[rev-vdW-DF2//r2SCAN+rVV10] β-Si₃N₄(0001) passivated by 6.0 NH₂ and 6.0 NH per nm², etch step (*N)2(*NH)SiF + H2O(g) + H2O(g) → (*N)2SiF(OH)···*NH2 + H2O(g) (H2O adding across the Si-N back bond (to *NH), with a second H2O as the proton's relay), 1.50 nm² surface cell (remark: r2SCAN+rVV10 missed its lab check on barriers; a lower path may exist): activation barrier (from the adsorbed state) = 1.69 eV, transition-state energy (relative to the separated reactants) = 0.80 eV, reverse barrier (from the adsorbed products) = 0.61 eV
[HSE06-D3(BJ)//r2SCAN+rVV10] bare Si(100), with buckled dimers (p(2×2)), reaction Ti(NMe2)4 → Ti(NMe2)3* + NMe2* (dissociative adsorption), 1.18 nm² cell (remark: r2SCAN+rVV10 missed its lab check on barriers; a lower path may exist; crowded by its periodic images): activation barrier (from the adsorbed state) = 0.14 eV, transition-state energy (relative to the separated reactants) = -3.42 eV, reverse barrier = 0.65 eV
[optB88-vdW//r2SCAN+rVV10] a-SiO₂ slab with 4.1 surface OH per nm², reaction W(CO)6 → W(CO)5* + CO, 1.45 nm² supercell (remark: r2SCAN+rVV10 missed its lab check on barriers; one patch of a glass that a learned potential made; the slab has a lower form): activation barrier (from the adsorbed state) = 1.29 eV, transition-state energy (relative to the separated reactants) = 0.33 eV
[rev-vdW-DF2//r2SCAN+rVV10] a-Al₂O₃ slab with 7.2 surface OH per nm², reaction C3H7O* + H2 → iPrOH + H* at a full inhibitor layer of isopropanol (bound by iPrOH + OH* → C3H7O* + H2O; 3.6 per nm²), 1.11 nm² supercell (remark: r2SCAN+rVV10 missed its lab check on layers' densities and losses; one patch of a glass that a learned potential made; the slab has a lower form): activation barrier (from the adsorbed state) = 1.60 eV, transition-state energy (relative to the separated reactants) = 1.52 eV, reaction energy (from the separated reactants to the adsorbed products) = 1.43 eV, reaction energy (from the separated reactants to the separated products) = 2.27 eV, desorption energy of the gaseous product = 0.84 eV
[HSE06-D3(BJ)//r2SCAN+rVV10] GaN(0001) with adsorbed H, reaction SiH4(g) + H* → SiH3* + H2(g) (exchange with a surface group; the molecule's Si atom gives one of its own H atoms to the leaving group, and takes the surface's) at a surface Ga atom, 75% H coverage of the top-layer atoms, lateral cell area 1.05 nm² (remark: not checked against measurements; the saddle covers only part of the step): activation barrier (from the adsorbed state) = 1.06 eV, transition-state energy (relative to the separated reactants) = 0.37 eV, reverse barrier (from the adsorbed products) = 0.90 eV
[rev-vdW-DF2//r2SCAN+rVV10] clean Si(001)-2×1, with one Ge atom in the nearest like top site that isn't bonded to the site, reaction SiH4(g) → SiH3* + H* (dissociative adsorption) at the two atoms of one dimer (bare Si and bare Si), 2.36 nm² cell (remark: r2SCAN+rVV10 missed its lab check on barriers): activation barrier (from the adsorbed state) = 0.35 eV, transition-state energy (relative to the separated reactants) = -0.04 eV, reverse barrier = 1.98 eV, overall barrier (largest rise from any state to a later one) = 0.35 eV
[RPBE//r2SCAN+rVV10] clean AlN (101̄0) facet, reaction Al(CH3)3(g) → Al(CH3)2* + CH3* (dissociative adsorption; Al(CH3)2 goes to the N atom and CH3 to the Al atom) at two bonded surface atoms (bare Al and bare N), 1.23 nm² surface cell (remark: r2SCAN+rVV10 missed its lab check on barriers): activation barrier (from the adsorbed state) = 0.07 eV, transition-state energy (relative to the separated reactants) = -1.62 eV, reverse barrier = 0.15 eV
[r2SCAN+rVV10] a-HfO₂ slab with 6.7 surface OH per nm², reaction C3H9OSi* + H2O → C3H10OSi + OH* at a full inhibitor layer of chlorotrimethylsilane (bound by SiMe3Cl + H* → SiC3H9* + HCl; 2.5 per nm²), 1.19 nm² supercell (remark: this method missed its lab check on layers' densities and losses; one patch of a glass that a learned potential made): activation barrier (from the adsorbed state) = 1.08 eV, transition-state energy (relative to the separated reactants) = 0.07 eV, reaction energy (from the separated reactants to the adsorbed products) = -0.19 eV, reaction energy (from the separated reactants to the separated products) = 0.47 eV, desorption energy of the gaseous product = 0.65 eV
[rev-vdW-DF2//r2SCAN+rVV10] bare Cu(111), reaction CH3O3S* + H2O → MeSO3H + OH* at a full inhibitor layer of methanesulfonic acid (bound by MeSO3H → CH3SO3* + ½ H2; 5.4 per nm²), 1.48 nm² cell (remark: r2SCAN+rVV10 missed its lab check on layers' densities and losses; includes a rearrangement of the surface; other bonds change too): activation barrier (from the adsorbed state) = 0.56 eV
[HSE06-D3(BJ)//r2SCAN+rVV10] HfF₄(100) with a single HfF₄ unit added, ligand transfer F* + SiCl4 → Cl* + SiFCl3, which hands Cl to the added Hf atom (originally bonded to 6 F), 1.52 nm² surface cell (remark: r2SCAN+rVV10 missed its lab check on barriers): activation barrier (from the adsorbed state) = 0.67 eV, transition-state energy (relative to the separated reactants) = 0.12 eV, reverse barrier (from the adsorbed products) = 0.86 eV, overall barrier (largest rise from any state to a later one, desorption included) = 0.67 eV
[RPBE//r2SCAN+rVV10] bare TiN(100), reaction SiPh(OMe)3 → SiPh(OMe)2* + OMe* (SiPh(OMe)3 = trimethoxy(phenyl)silane), 1.16 nm² cell (remark: r2SCAN+rVV10 missed its lab check on barriers; crowded by its periodic images): activation barrier (from the adsorbed state) = 0.70 eV, transition-state energy (relative to the separated reactants) = 1.54 eV
[optB88-vdW//r2SCAN+rVV10] hydroxylated m-ZrO₂(1̄11) slab carrying 4.5 bridging OH per nm², reaction Zr(NMe2)4 → Zr(NMe2)3* + NMe2* (with further changes of bonds; Zr(NMe2)4 = tetrakis(dimethylamido)zirconium), 1.33 nm² supercell (remark: r2SCAN+rVV10 missed its lab check on barriers; a lower path may exist; includes a rearrangement of the surface): activation barrier (from the adsorbed state) = 1.39 eV